{"compound": "Mo2PbSrO8", "space_group": "I-4m2, #119", "method": "r2SCAN", "theoretical smallest direct gap including spin–orbit coupling (SOC) [eV]": 3.99}
{"compound": "InRb2CsSb2", "space_group": "Ibam, #72", "method": "r2SCAN+rVV10", "theoretical smallest direct gap including spin–orbit coupling (SOC) [eV]": 0.82}
{"compound": "antimony pentafluoride", "space_group": "I4/m, #87", "method": "r2SCAN+rVV10", "theoretical smallest direct gap including spin–orbit coupling (SOC) [eV]": 5.12}
{"compound": "Be2Tl3KF8", "space_group": "P-3m1, #164", "method": "r2SCAN", "theoretical smallest direct gap including spin–orbit coupling (SOC) [eV]": 4.74}
{"compound": "Lu2PbS4", "space_group": "Pnma, #62", "method": "r2SCAN", "theoretical smallest direct gap including spin–orbit coupling (SOC) [eV]": 2.32}
{"compound": "Re3Se4Br", "space_group": "P21/c, #14", "method": "r2SCAN", "theoretical smallest direct gap including spin–orbit coupling (SOC) [eV]": 1.57}
{"compound": "Mg2VPt3Sb3", "space_group": "Cc", "method": "r2SCAN", "theoretical smallest direct gap including spin–orbit coupling (SOC) [eV]": 0.44}
{"compound": "Mg2ScPaN4", "space_group": "P2/m", "method": "r2SCAN", "theoretical smallest direct gap including spin–orbit coupling (SOC) [eV]": 2.11}
{"compound": "Na2Y3(TeO3)4Cl3", "space_group": "C2/c", "method": "r2SCAN", "theoretical smallest direct gap including spin–orbit coupling (SOC) [eV]": 3.91}
{"compound": "Pb2K2CsBr7", "space_group": "Imm2, #44", "method": "r2SCAN+rVV10", "theoretical smallest direct gap including spin–orbit coupling (SOC) [eV]": 1.63}
{"compound": "Ga2Te2S", "space_group": "Cc", "method": "r2SCAN+rVV10", "theoretical smallest direct gap including spin–orbit coupling (SOC) [eV]": 1.60}
{"compound": "KBiGe2Cl8", "space_group": "P-1", "method": "r2SCAN+rVV10", "theoretical smallest direct gap including spin–orbit coupling (SOC) [eV]": 2.40}
{"compound": "C7H4IN", "space_group": "P21/c, #14", "method": "r2SCAN+rVV10", "theoretical smallest direct gap including spin–orbit coupling (SOC) [eV]": 3.17}
{"compound": "InK3I4", "space_group": "Cmmm, #65", "method": "r2SCAN+rVV10", "theoretical smallest direct gap including spin–orbit coupling (SOC) [eV]": 3.15}
{"compound": "K2ThSnS4", "space_group": "P2/m", "method": "r2SCAN+rVV10", "theoretical smallest direct gap including spin–orbit coupling (SOC) [eV]": 1.79}
{"compound": "UAs2O6", "space_group": "C2/m, #12", "method": "r2SCAN+rVV10", "theoretical smallest direct gap including spin–orbit coupling (SOC) [eV]": 1.62}